Al at the Σ5 (210)[001] symmetric tilt grain boundary in bcc Mo (one solute atom per 0.89 nm²) was studied in RPBE (remark: only its sign in r2SCAN was checked against measurements), where its Rice-Wang ΔW_sep per solute, most favorable free-surface site on either side of the fracture (< 0 embrittling) equals -0.90 eV.
Within r2SCAN, a solute S atom at the (111) pure twist boundary (Σ7 CSL) in fcc Cu (one segregated atom for every 1.16 nm² of boundary) (remark: only its sign was checked against measurements) is found to have a ΔW_sep per solute atom (Rice-Wang), as-cleaved solute site, negative for embrittlement of -1.00 eV and a change in the Griffith work of interfacial separation due to the solute (solute left at the site where cleavage finds it) of -0.14 J m⁻².
B at the Rh/TaN coincidence phase boundary, (111) plane of Rh against the N-terminated (0001) plane of WC-type TaN (1 solute per 1.00 nm², 16:13 surface unit cell match, twist angle 13.9°, TaN strain 1.5% and 1.5%) was studied in RPBE (remark: the same calculation in r2SCAN missed its lab check; an idealized interface, with no sites tried inside the TaN; the fracture surfaces are metastable), where its free-surface minus interface segregation energy per solute atom (Rice-Wang, negative = embrittling), with the solute on the TaN fracture surface equals -0.58 eV.
P substituting for Sc at the Σ5 (310)[001] symmetric tilt grain boundary in L1_2-Al3Sc (one segregated atom for every 1.06 nm² of boundary) was studied in r2SCAN (remark: not checked against measurements), where its Rice-Wang ΔW_sep per solute, most favorable free-surface site on either side of the fracture (< 0 embrittling) equals -1.04 eV, its change in the Griffith work of interfacial separation due to the solute (most stable site on either fracture surface) equals -0.16 J m⁻² and its free surface segregation energy E_seg (bulk Al3Sc substitutional reference, solute in its lowest-energy site on either fracture surface, exothermic negative) equals -2.63 eV.